DFT results

With r2SCAN with a full core hole, we obtain for an O atom (neighbours Ga at 1.86 Å (which has 4 O), Zn at 1.95 Å (4 O), In at 2.13 Å (6 O); 1.99 Å from the defect) at an O vacancy (charge +2; the missing O was bonded to 2 Ga and 1 Zn; nearest metals Ga at 2.1 Å, Zn at 2.2 Å, Ga at 2.6 Å, Zn at 3.0 Å and In at 3.2 Å) in am-InGaZnO4 (1 eV broadening, energy scale calibrated to ZnO's measured peak) (remark: such values missed their lab check; a learned potential made the glass) an oxygen K-edge photoabsorption onset (defined by σ reaching 0.25 Mb) of 531.72 eV, an O K-edge XAS centroid (528–548 eV) of 538.38 eV, an E_peak (O K-edge XAS, peak 1 of 4) of 533.3 eV, a photon energy of O K-edge absorption peak 2 of 4 of 535.6 eV, a position of the 3rd of 4 oxygen K-edge X-ray absorption peaks of 539.1 eV and an energy of the 4th of 4 peaks in the oxygen K-edge X-ray absorption spectrum of 541.9 eV.